{"formula": "CuAl2 (θ phase) (211) twin boundary with Ru on Al sites", "case": "substituting for Al 0.7 Å from the boundary plane, one solute atom per 0.74 nm²", "xc": "DFT-r2SCAN", "remark": "not checked against measurements", "energy change on moving the solute from a substitutional site in bulk CuAl2 to the segregation site [eV]": -0.96}